With r2SCAN+SOC, we obtain for I_Se (site 4 of 7) in Nb1 Se7 Te1 W3 [P3m1] (1/21 substitution) (remark: doubtful: it includes the strain energy of another functional's geometry) a substitution energy of 0.37 eV. With r2SCAN+D3(BJ)-ATM, we obtain for Ga_In in Ag2 B1 In1 Se4 [I-4] (1/4 substitution) (remark: doubtful: it includes the strain energy of another functional's geometry) a substitution energy of -0.03 eV.